When a neutral Ga vacancy (site 1 of 3) in Ga3Al3P4As2 [P3m1] (48-atom cell, from the pure elements) is calculated with optB88-vdW (remark: doubtful: it includes the strain energy of another functional's geometry), the formation enthalpy is 3.9 eV.

We ran BEEF-vdW on Al substituting for Sb in SnSb3 [R-3m] (1 in 24) and found that its D(E) averaged from about 0.4 eV below to about 0.4 eV above E_F is 0.386 states/eV per atom.

When neutral Te on the S site in trigonal Ge2 S1 Sn1 Te2 [P3m1, trigonal] (24-atom cell, from the pure elements) is calculated with MACE-MPA-0 (machine-learned potential), the formation enthalpy is 0.2 eV.

When Hf2ZrTiAsS7 [P1] (far pair) is calculated with HSE06+D3(BJ), the calculated max. energy gap near E_F is 0.662 eV and the calculated gap between the highest occupied and lowest unoccupied levels is 0.000 eV.